[GGA-PBE] RuPtNi2Al8 (C2), +1.12% shear strain between [010] and [100]: average nearest-neighbor distance ⟨d_NN⟩ = 2.531 Å, minimum first-shell distance around Ru = 2.517 Å, maximum first-shell bond length around ruthenium = 2.610 Å